Relaxed structures from a DFT study of Si on P's site at the In core of the 90° Shockley partial in InP (F-43m)

They can include metastable forms and reference structures, such as a clean host or a free molecule. Learned potentials proposed many of the starting structures, and made any amorphous part.

The defect in the dipole's cell (In288P287Si, charge -1), relaxed in r2SCAN:
576
Lattice="20.4103 -20.5032 0.021 22.9027 20.5032 -0.0398 0 0 16.707" pbc="T T T"
P 11.415 -10.665 0.025
P 18.672 -10.674 0.006
In 21.087 -9.82 0.004
P 21.134 -7.259 0.005
P 28.298 -7.262 0.004
In 8.938 -6.361 0.019
In 23.542 -6.395 0.003
In 30.698 -6.431 0.025
P 30.777 -3.863 0.012
P 37.688 -3.928 0.002
P 8.863 -3.822 0.018
P 23.692 -3.833 -0.002
In 3.965 -2.971 0.006
In 18.923 -2.982 0
In 26.098 -2.956 -0.008
In 1.105 0.428 0.001
In 8.207 0.381 0.034
P 36.873 2.938 -0.005
P 22.068 2.992 -0.009
In 17.366 3.903 -0.005
In 24.482 3.867 -0.01
P 17.442 6.449 0.007
P 24.594 6.422 -0.003
P 31.881 6.364 0.042
In 19.83 7.286 -0.002
In 27.014 7.267 0.003
In 34.304 7.258 -0.004
P 12.642 9.791 -0.012
P 19.841 9.838 0.006
P 27.046 9.825 -0.003
In 15.036 10.625 0.034
In 22.235 10.699 -0.007
In 29.465 10.684 0.01
P 29.429 13.239 -0.013
P 22.181 13.256 -0.013
In 17.387 14.026 -0.001
In 24.587 14.112 -0.019
In 19.635 17.496 -0.029
P 3.525 -0.435 0.058
In 31.863 3.787 0.116
P 15.001 13.176 0.09
In 14.485 0.595 0.23
In 33.18 -3.086 0.29
P 33.927 -0.615 0.903
In 11.984 0.607 1.541
P 35.998 -0.626 1.746
P 12.769 -3.746 1.938
In 12.68 -6.306 2.041
P 30.049 -0.494 2.009
In 40.843 0.45 2.04
In 25.385 0.45 1.993
P 11.439 3.081 2.031
In 6.752 3.897 2.026
In 13.799 3.955 2.046
In 9.061 7.28 2.025
P 22.834 20.061 2.046
P 17.619 -17.505 2.091
In 20.032 -16.646 2.095
P 19.909 -14.092 2.094
P 27.075 -14.055 2.069
In 15.029 -13.264 2.1
In 22.317 -13.239 2.092
P 15.035 -10.688 2.097
P 22.282 -10.681 2.09
P 29.443 -10.678 2.078
In 31.853 -9.9 2.09
In 10.214 -9.755 2.119
In 17.461 -9.821 2.097
In 24.681 -9.819 2.09
P 31.84 -7.36 2.095
P 17.515 -7.255 2.102
P 24.717 -7.262 2.088
P 10.231 -7.175 2.103
In 19.94 -6.4 2.095
In 27.116 -6.419 2.087
P 27.224 -3.859 2.079
P 5.22 -3.811 2.107
P 20.098 -3.839 2.099
In 36.51 -3.139 2.105
In 22.52 -2.963 2.082
In 29.619 -3.036 2.097
In 7.65 -2.902 2.124
In 15.277 -2.935 2.067
P 15.91 -0.449 2.118
P 22.946 -0.422 2.058
In 4.763 0.431 2.134
In 18.276 0.422 2.11
P 4.383 2.981 2.073
P 18.503 2.983 2.082
P 25.707 2.997 2.065
In 35.541 3.725 2.083
In 28.16 3.83 2.075
In 20.892 3.855 2.085
P 35.504 6.321 2.071
P 21.003 6.413 2.088
P 28.241 6.396 2.084
P 13.845 6.491 2.083
In 30.674 7.246 2.135
In 16.247 7.271 2.095
In 23.401 7.284 2.087
P 16.245 9.817 2.118
P 23.434 9.843 2.085
P 30.704 9.824 2.099
In 18.635 10.667 2.096
In 25.844 10.704 2.084
P 18.583 13.22 2.097
P 25.808 13.263 2.074
In 20.969 14.09 2.079
In 28.226 14.135 2.076
P 20.834 16.646 2.06
In 23.223 17.516 2.051
In 34.221 -6.54 2.225
P 7.196 -0.372 2.252
P 33.03 2.888 2.254
P 34.162 -4 2.411
In 32.35 0.42 2.653
P 12.354 -0.414 3.897
In 28.829 0.433 4.041
In 37.081 0.429 3.994
In 11.66 -2.879 4.081
P 26.445 -0.434 4.132
P 39.557 -0.436 4.058
P 14.927 2.977 4.122
P 7.875 3.111 4.139
In 39.285 3.84 4.133
In 10.264 3.956 4.113
P 10.248 6.498 4.125
P 24.434 16.652 4.144
In 19.634 17.528 4.136
P 21.221 -17.516 4.183
In 23.624 -16.659 4.184
P 16.273 -14.104 4.182
P 23.501 -14.103 4.181
In 18.695 -13.245 4.181
In 25.898 -13.248 4.174
P 11.419 -10.678 4.198
P 18.674 -10.685 4.18
P 25.848 -10.694 4.177
In 28.246 -9.87 4.17
In 13.836 -9.771 4.179
In 21.088 -9.828 4.178
P 21.137 -7.269 4.177
P 28.244 -7.327 4.177
P 13.865 -7.194 4.162
In 30.656 -6.592 4.19
In 16.311 -6.365 4.189
In 23.541 -6.398 4.174
In 9.035 -6.221 4.19
P 30.638 -4.067 4.169
P 37.699 -3.901 4.207
P 16.438 -3.803 4.197
P 23.685 -3.841 4.169
P 9.071 -3.617 4.193
In 3.938 -2.984 4.183
In 18.899 -2.96 4.182
In 26.088 -2.98 4.164
P 3.517 -0.445 4.18
P 19.372 -0.43 4.237
In 1.121 0.436 4.157
In 14.745 0.401 4.201
In 21.797 0.441 4.181
P 22.088 2.993 4.167
P 29.355 2.952 4.186
P 36.845 2.972 4.152
In 17.312 3.832 4.165
In 24.503 3.863 4.157
P 17.408 6.393 4.182
P 24.616 6.425 4.168
P 31.877 6.355 4.247
In 34.308 7.242 4.167
In 12.649 7.29 4.169
In 19.8 7.252 4.176
In 27.034 7.289 4.169
P 12.637 9.832 4.177
P 19.826 9.809 4.18
P 27.08 9.857 4.167
In 15.046 10.615 4.214
In 22.22 10.681 4.174
In 29.503 10.744 4.176
P 22.171 13.238 4.167
P 29.511 13.324 4.159
In 17.39 14.045 4.192
In 24.574 14.098 4.16
In 31.847 3.778 4.336
P 15.023 13.156 4.268
In 8.356 0.585 4.354
In 32.925 -3.123 4.491
P 32.252 -0.633 5.128
In 10.838 0.588 5.65
P 30.174 -0.627 5.952
P 36.116 -0.5 6.139
In 29.58 -3.121 6.241
In 40.81 0.434 6.15
P 11.422 3.042 6.176
In 13.814 3.853 6.223
In 28.128 3.863 6.248
P 13.83 6.413 6.24
In 9.058 7.283 6.225
P 25.803 13.249 6.246
In 28.22 14.116 6.241
P 20.829 16.655 6.228
In 23.22 17.526 6.229
P 22.836 20.074 6.198
P 17.595 -17.517 6.264
In 20.015 -16.659 6.269
P 19.898 -14.102 6.272
P 27.076 -14.064 6.276
In 15.071 -13.223 6.272
In 22.308 -13.249 6.27
P 15.054 -10.659 6.262
P 22.273 -10.689 6.269
P 29.442 -10.672 6.264
In 31.848 -9.877 6.291
In 10.218 -9.756 6.283
In 17.479 -9.812 6.268
In 24.672 -9.825 6.261
P 17.532 -7.255 6.262
P 24.703 -7.27 6.265
P 31.84 -7.335 6.302
P 10.231 -7.171 6.28
In 19.953 -6.4 6.265
In 27.104 -6.445 6.266
In 12.675 -6.294 6.268
P 27.188 -3.891 6.264
P 5.203 -3.835 6.263
P 20.107 -3.845 6.259
P 12.746 -3.713 6.273
In 22.528 -2.971 6.261
In 36.502 -3.048 6.279
In 7.619 -2.909 6.26
In 15.252 -2.91 6.304
P 6.994 -0.422 6.307
P 22.959 -0.433 6.267
In 4.623 0.425 6.293
In 18.136 0.432 6.314
In 25.361 0.466 6.251
P 4.378 2.985 6.257
P 18.488 2.981 6.259
P 25.69 3.01 6.257
In 20.89 3.844 6.252
In 35.634 3.848 6.282
In 6.756 3.886 6.255
P 21 6.405 6.262
P 28.232 6.422 6.266
P 35.554 6.407 6.257
In 16.224 7.243 6.272
In 23.402 7.273 6.255
In 30.663 7.276 6.31
P 16.237 9.795 6.3
P 23.433 9.833 6.259
P 30.701 9.848 6.273
In 18.629 10.648 6.268
In 25.845 10.691 6.255
P 18.589 13.201 6.269
In 20.968 14.096 6.252
In 34.231 -6.53 6.371
P 15.684 -0.376 6.425
P 33.214 2.943 6.435
P 34.186 -3.985 6.489
In 33.839 0.467 6.825
P 10.56 -0.436 8.023
In 29.127 0.441 8.195
In 37.352 0.406 8.172
In 25.89 -13.2 8.347
In 28.269 -9.813 8.348
P 13.895 -7.228 8.332
In 26.099 -2.955 8.346
In 11.273 -2.899 8.263
P 39.735 -0.453 8.282
P 26.644 -0.427 8.265
In 21.772 0.445 8.335
P 36.872 2.938 8.349
P 7.926 2.987 8.325
P 22.074 2.994 8.347
P 29.39 2.982 8.315
P 15.001 3.111 8.335
In 10.288 3.896 8.276
In 17.375 3.902 8.35
In 24.488 3.871 8.344
In 39.289 3.853 8.327
P 10.247 6.446 8.303
In 12.65 7.245 8.328
In 34.306 7.26 8.349
P 12.643 9.791 8.342
In 22.235 10.698 8.347
P 22.182 13.256 8.341
P 29.44 13.256 8.341
In 24.588 14.111 8.335
P 24.454 16.667 8.317
In 19.634 17.494 8.325
P 21.213 -17.519 8.358
In 23.614 -16.658 8.363
P 16.278 -14.093 8.364
P 23.505 -14.097 8.358
In 18.699 -13.236 8.363
P 11.416 -10.662 8.378
P 18.674 -10.676 8.361
P 25.867 -10.648 8.351
In 13.843 -9.796 8.355
In 21.088 -9.82 8.358
P 21.137 -7.259 8.359
P 28.297 -7.258 8.357
In 8.953 -6.355 8.372
In 16.335 -6.391 8.354
In 23.544 -6.394 8.357
In 30.698 -6.429 8.379
P 30.777 -3.862 8.365
P 37.688 -3.929 8.356
P 8.85 -3.802 8.37
P 16.487 -3.839 8.352
P 23.694 -3.833 8.353
In 3.966 -2.971 8.362
In 18.93 -2.983 8.354
P 3.528 -0.435 8.417
P 19.374 -0.45 8.353
In 1.105 0.428 8.355
In 8.172 0.408 8.391
P 17.44 6.447 8.36
P 24.599 6.426 8.351
P 31.882 6.367 8.396
In 19.829 7.285 8.352
In 27.019 7.274 8.357
P 19.84 9.837 8.36
P 27.053 9.834 8.351
In 15.036 10.624 8.388
In 29.473 10.696 8.364
P 15.001 13.174 8.444
In 17.386 14.025 8.353
In 14.546 0.595 8.541
In 31.864 3.788 8.47
In 33.179 -3.085 8.644
P 33.926 -0.614 9.257
In 12.051 0.598 9.794
P 35.998 -0.627 10.099
P 12.752 -3.714 10.288
In 25.387 0.451 10.349
P 17.619 -17.506 10.444
In 20.032 -16.647 10.449
P 19.909 -14.093 10.448
P 27.075 -14.056 10.42
In 22.317 -13.24 10.446
P 15.037 -10.69 10.446
P 22.282 -10.682 10.444
P 29.441 -10.672 10.43
In 31.853 -9.9 10.443
In 24.681 -9.819 10.444
P 31.84 -7.359 10.448
P 24.717 -7.262 10.443
In 19.942 -6.401 10.449
In 27.116 -6.418 10.443
In 12.674 -6.29 10.386
P 27.224 -3.859 10.433
In 22.522 -2.963 10.437
In 15.277 -2.921 10.416
P 30.049 -0.494 10.363
P 22.949 -0.423 10.418
In 40.84 0.449 10.392
P 4.386 2.979 10.425
P 11.422 3.041 10.363
P 18.505 2.986 10.439
P 25.709 2.998 10.42
In 35.541 3.725 10.436
In 28.161 3.832 10.429
In 6.753 3.897 10.392
In 13.784 3.938 10.404
In 20.895 3.856 10.44
P 35.505 6.321 10.424
P 21.004 6.414 10.442
P 28.242 6.399 10.438
P 13.836 6.475 10.437
In 9.057 7.288 10.383
In 16.239 7.261 10.45
In 23.402 7.285 10.441
P 23.436 9.844 10.439
In 18.631 10.662 10.45
In 25.846 10.706 10.438
P 25.812 13.266 10.428
In 20.967 14.088 10.432
In 28.23 14.138 10.435
P 20.834 16.644 10.414
In 23.223 17.514 10.405
P 22.829 20.059 10.396
In 15.03 -13.266 10.452
In 10.215 -9.752 10.473
In 17.463 -9.821 10.451
P 17.518 -7.255 10.456
P 10.23 -7.168 10.46
P 5.223 -3.807 10.463
P 20.1 -3.84 10.454
In 36.51 -3.14 10.458
In 29.62 -3.036 10.451
In 7.65 -2.9 10.503
P 15.903 -0.434 10.472
In 4.782 0.43 10.486
In 18.275 0.427 10.463
In 30.675 7.249 10.489
P 16.241 9.809 10.471
P 30.705 9.829 10.453
P 18.581 13.216 10.45
In 34.22 -6.54 10.578
P 7.232 -0.365 10.61
P 33.03 2.888 10.607
P 34.162 -4.001 10.765
In 32.35 0.42 11.007
P 12.314 -0.407 12.172
In 37.08 0.429 12.348
P 39.557 -0.436 12.411
In 28.829 0.433 12.396
P 21.222 -17.516 12.535
In 23.627 -16.66 12.539
P 16.274 -14.104 12.535
P 23.502 -14.104 12.534
In 18.695 -13.245 12.535
In 25.899 -13.25 12.528
P 18.675 -10.685 12.534
P 25.849 -10.696 12.53
In 28.246 -9.871 12.527
In 13.836 -9.77 12.523
In 21.088 -9.829 12.532
P 21.138 -7.27 12.532
P 28.244 -7.328 12.531
P 13.865 -7.193 12.499
In 30.656 -6.592 12.543
In 16.309 -6.359 12.538
In 23.541 -6.399 12.528
P 30.638 -4.067 12.523
P 16.433 -3.796 12.546
P 23.685 -3.843 12.524
In 3.94 -2.983 12.544
In 18.895 -2.96 12.534
In 26.088 -2.981 12.519
In 11.655 -2.872 12.459
P 3.519 -0.445 12.52
P 26.446 -0.434 12.488
In 1.123 0.436 12.5
In 21.784 0.44 12.534
P 14.918 2.973 12.479
P 22.085 2.991 12.522
P 29.355 2.952 12.54
P 36.845 2.972 12.505
P 7.868 3.103 12.497
In 17.303 3.829 12.52
In 39.286 3.84 12.486
In 10.253 3.944 12.459
In 24.5 3.861 12.511
P 17.405 6.391 12.537
P 24.615 6.424 12.521
P 10.248 6.491 12.469
In 34.308 7.242 12.519
In 12.646 7.288 12.524
In 19.798 7.25 12.529
In 27.033 7.288 12.523
P 12.636 9.831 12.529
P 19.825 9.808 12.533
P 27.08 9.856 12.521
In 22.219 10.68 12.527
In 29.502 10.744 12.533
P 22.171 13.238 12.519
P 29.51 13.323 12.517
In 17.389 14.045 12.545
In 24.574 14.099 12.514
P 24.435 16.653 12.498
In 19.634 17.528 12.489
P 11.419 -10.677 12.55
In 9.034 -6.219 12.555
P 37.699 -3.902 12.56
P 9.069 -3.618 12.561
P 19.356 -0.428 12.595
In 14.703 0.396 12.552
P 31.877 6.356 12.6
In 15.045 10.613 12.567
P 15.022 13.155 12.62
In 8.414 0.581 12.735
In 31.847 3.778 12.689
In 32.924 -3.124 12.844
P 32.252 -0.633 13.483
In 10.902 0.564 14.041
P 30.174 -0.628 14.306
P 36.117 -0.5 14.493
In 40.813 0.434 14.502
P 11.421 3.057 14.512
P 22.84 20.076 14.546
P 17.595 -17.517 14.617
In 20.016 -16.66 14.622
P 19.898 -14.102 14.626
P 27.077 -14.063 14.628
In 15.071 -13.221 14.624
In 22.309 -13.25 14.624
P 15.051 -10.657 14.611
P 22.273 -10.69 14.623
P 29.445 -10.68 14.617
In 31.848 -9.879 14.644
In 10.216 -9.759 14.637
In 17.477 -9.81 14.619
In 24.672 -9.827 14.615
P 17.528 -7.252 14.612
P 24.703 -7.272 14.62
P 10.23 -7.178 14.637
In 19.95 -6.399 14.617
In 27.105 -6.447 14.621
In 12.677 -6.307 14.611
P 27.188 -3.892 14.618
P 5.206 -3.836 14.62
P 20.103 -3.844 14.611
P 12.752 -3.743 14.623
In 29.58 -3.122 14.595
In 22.524 -2.972 14.614
In 36.502 -3.048 14.633
In 7.623 -2.895 14.638
P 6.98 -0.415 14.65
P 22.952 -0.434 14.618
In 4.622 0.423 14.636
In 25.356 0.465 14.603
P 4.377 2.985 14.611
P 18.478 2.976 14.612
P 25.687 3.008 14.611
In 20.881 3.84 14.605
In 35.634 3.848 14.635
In 6.757 3.885 14.616
In 13.806 3.863 14.579
In 28.126 3.86 14.601
P 13.833 6.423 14.594
P 20.997 6.402 14.614
P 28.23 6.419 14.619
P 35.554 6.407 14.61
In 16.226 7.247 14.628
In 9.064 7.272 14.579
In 23.398 7.27 14.607
P 23.431 9.83 14.612
P 30.699 9.843 14.627
In 18.631 10.65 14.622
In 25.842 10.689 14.609
P 18.59 13.203 14.622
P 25.8 13.247 14.599
In 20.969 14.097 14.605
In 28.216 14.117 14.599
P 20.829 16.656 14.581
In 23.22 17.526 14.582
P 31.84 -7.336 14.656
In 34.231 -6.53 14.724
In 15.236 -2.91 14.656
In 18.093 0.429 14.666
In 30.661 7.273 14.663
P 16.239 9.798 14.653
P 34.186 -3.985 14.842
P 15.632 -0.369 14.789
P 33.215 2.943 14.788
In 33.839 0.467 15.179
Si 10.605 -0.423 16.401
In 29.126 0.439 16.548
In 37.355 0.406 16.527
In 11.302 -2.871 16.625
P 39.739 -0.452 16.636
P 26.642 -0.428 16.617
In 10.281 3.868 16.63
P 21.212 -17.52 16.712
In 23.613 -16.659 16.715
P 16.277 -14.091 16.717
P 23.506 -14.097 16.712
In 18.699 -13.235 16.716
In 25.892 -13.201 16.701
P 25.868 -10.649 16.705
In 13.843 -9.799 16.708
In 28.273 -9.819 16.701
P 13.894 -7.235 16.684
In 16.33 -6.391 16.706
P 16.483 -3.839 16.701
P 19.358 -0.448 16.697
In 21.76 0.443 16.684
P 7.913 2.973 16.681
P 29.389 2.981 16.668
P 14.997 3.107 16.685
In 39.289 3.855 16.68
P 10.249 6.43 16.657
In 12.646 7.244 16.681
P 24.452 16.667 16.67
